CsKWO2F4 (Cm, monoclinic); GGA-PBEsol; bulk modulus B 15 GPa
HgSnS2 (P4/mmm, tetragonal); vdW-DF2; bulk modulus B 47 GPa
Ir2CuAl6 (P-3m1, trigonal); PET-OMAD-S (machine-learned potential); bulk modulus B 112 GPa
Fe6Pt4NiPd (I4/mmm, tetragonal); GGA-PBEsol; bulk modulus B 224 GPa